H_i in a-InGaZnO4, averaged over samples, Fermi level at EC, chemical potential from ½H2 by HSE06 (remark: a learned potential made the glass; not checked against measurements) => formation energy of the energetically most favourable site, charge +1 -1.07 eV, energy of formation at the most favourable site (charge -1, only the hydride included at -1) 0.64 eV